Simulation summary

We ran HISS on a near-interface Si vacancy, HfO2/SiO2 on (001) Si0.75Ge0.25 strained to the Si lattice (1.7 Å from interface 1 toward the Si0.75Ge0.25 bulk, top (001) Si0.75Ge0.25/SiO2 boundary, bonds to 1 Ge + 3 Si) (remark: one site in one model; shallow levels aren't counted; a nearby site is lower; a lower state of another sort isn't counted; includes a wider rearrangement of the stack) and found that its stable charge state at the CBM of Si0.75Ge0.25 is -1 e.